With r²SCAN+rVV10, we obtain for an adatom of Se on free-standing monolayer SnSe (puckered) (remark: one charge is never the lowest in HSE06 (negative U); such values missed their lab check) a transition level above valence band (0/-1) of 0.94 eV, a transition level below conduction band (0/-1) of 0.44 eV, a transition level relative to the vacuum level (0/-1) of -3.71 eV, a transition level above valence band (-1/-2) of 0.95 eV, a transition level below conduction band (-1/-2) of 0.44 eV and a transition level relative to the vacuum level (-1/-2) of -3.70 eV.

Calculations on a silver interstitial in rutile O2Sn with r²SCAN with HSE06 band edges (remark: a lower state may be missing; less sure for a partly filled d or f shell; an unsure finite-size correction; the host's gap may be too narrow) yield a transition level above valence band (+3/+2) of 0.62 eV and a transition level below conduction band (+3/+2) of 2.23 eV.

Calculations on a substitutional chlorine atom in diamond cubic Si (space group Fd-3m, no. 227) with HSE06 (remark: a charge may not be stable) yield a transition level above valence band (+2/+1) of 0.21 eV and a transition level below conduction band (+2/+1) of 0.93 eV.

Calculations on boron substituting for oxygen in rhombohedral LiNbO3 (space group R3c, no. 161) with HSE06 (remark: the host's gap is unsure) yield a transition level above valence band (+3/+2) of 4.40 eV, a transition level below conduction band (+3/+2) of 0.83 eV, a transition level above valence band (+2/-1) of 4.48 eV, a transition level below conduction band (+2/-1) of 0.75 eV, a transition level above valence band (-1/-3) of 4.75 eV and a transition level below conduction band (-1/-3) of 0.48 eV.

Calculations on Ti_Mo with an adjacent Se vacancy in freestanding single-layer 2H-MoSe2 with dielectric-dependent range-separated hybrid r²SCAN (remark: such values missed their lab check) yield a transition level above valence band (+1/0) of 0.23 eV, a transition level below conduction band (+1/0) of 2.21 eV, a transition level relative to the vacuum level (+1/0) of -5.76 eV, a transition level above valence band (0/-1) of 1.04 eV, a transition level below conduction band (0/-1) of 1.39 eV and a transition level relative to the vacuum level (0/-1) of -4.94 eV.

Calculations on vanadium substituting for silicon in GeSi3 (space group P-4m2, no. 115) (an ordered alloy, on the 2g site with 2 Si + 2 Ge neighbours at a mean 2.38 Å) with r²SCAN with HSE06 band edges (remark: less sure for a partly filled d or f shell; this method missed its lab check) yield a transition level above valence band (0/-1) of 0.22 eV and a transition level below conduction band (0/-1) of 0.70 eV.

With DD-r²SCAN, we obtain for Ag on Ge's site in diamond-cubic Ge (space group Fd-3m) (net spin 0 μB at charge +1 and 1 μB at charge 0) (remark: the spin is unsure; depends on the cell's size) a transition level above valence band (+1/0) of 0.08 eV and a transition level below conduction band (+1/0) of 0.62 eV. When Ge (Fd-3m) is measured, the defect level above the valence band is 0.035 eV (for Ag, donor, +/0, DLTS).

Calculations on a platinum interstitial in α-N4Si3 (space group P31c, no. 159) with r²SCAN with HSE06 band edges (remark: a lower state may be missing; spin-orbit coupling matters here, and is left out; less sure for a partly filled d or f shell; the host's gap may be too narrow) yield a transition level above valence band (+1/0) of 2.23 eV and a transition level below conduction band (+1/0) of 3.90 eV.

Calculations on tungsten substituting for titanium in tetragonal BaO3Ti with DD-RSH-CAM (remark: the perfect host is probably unstable at 0 K; spin-orbit coupling matters here, and is left out; less sure for a partly filled d or f shell) yield a transition level above valence band (+2/+1) of 3.24 eV, a transition level below conduction band (+2/+1) of 1.12 eV, a transition level above valence band (+1/0) of 3.88 eV and a transition level below conduction band (+1/0) of 0.47 eV.

With r²SCAN with HSE06 band edges, we obtain for S on O's site in rutile TiO2 (space group P42/mnm) (remark: a charge may not be stable; an unsure finite-size correction; the host's gap is unsure) a transition level above valence band (+6/0) of 2.15 eV and a transition level below conduction band (+6/0) of 1.23 eV.

Calculations on Sb_W in free-standing monolayer 2H-WSe2 with HSE06 (remark: such values missed their lab check) yield a transition level above valence band (+1/0) of 0.11 eV, a transition level below conduction band (+1/0) of 1.96 eV, a transition level relative to the vacuum level (+1/0) of -5.36 eV, a transition level above valence band (0/-1) of 1.01 eV, a transition level below conduction band (0/-1) of 1.06 eV and a transition level relative to the vacuum level (0/-1) of -4.46 eV.

With DD-r²SCAN, we obtain for gold substituting for gallium in hexagonal GaN (in its lowest form at each charge) (remark: not checked against measurements) a transition level above valence band (+1/0) of 1.12 eV, a pressure coefficient of the transition level's height above the valence band (+1/0) of -1 meV/GPa and a pressure coefficient of the transition level's depth below the conduction band (+1/0) of 39 meV/GPa.